Calculations on TiZr3C3 (R3m) (on the lattice of TiNb3C3) with r2SCAN yield a computed band gap of 0.00 eV.
With HSE06, we obtain for Ti3Te4 (R-3) (ε_biax = +1% in the (0001) plane) a volume of 28.3 Å³ per atom.
Calculations on Sn4SeS3Te4 (Cm) (+1.2% shear strain between [010] and [100]) with rev-vdW-DF2 yield a density of states within about 0.4 eV of the Fermi level of 0.350 states/eV per atom, an energy relative to the unstrained cell of 0.112 meV/atom and a shear stress of 0.108 GPa.
With LAK, we obtain for Pd5P (Cmme) (remark: doubtful: it includes the strain energy of another functional's geometry) a formation energy of -0.07 eV per atom.
With r2SCAN, we obtain for Pb2ZnSTe2 (I4/mmm) a formation energy of -0.40 eV per atom.
With r2SCAN, we obtain for Sc2NbB6 (P6/mmm) a lattice constant a of 5.398 Å, a lattice constant c of 3.440 Å, a density of 4.738 g/cm³, a mean distance to the nearest neighbour of 2.020 Å, a shortest distance from B to its first shell of neighbours of 1.786 Å and a longest distance from B to its first shell of neighbours of 1.827 Å.
With SCAN+rVV10, we obtain for Ti2BiAs (R-3m) (constrained to the Zr2BiAs lattice) a density of states within about 0.2 eV of the Fermi level of 0.735 states/eV per atom and a mean Fermi velocity of 2.482 10⁵ m/s.
With r2SCAN, we obtain for C10H8BrNO2S (P-1) (remark: doubtful) a hole mass (harmonic mean over directions) of 2.973 m_e.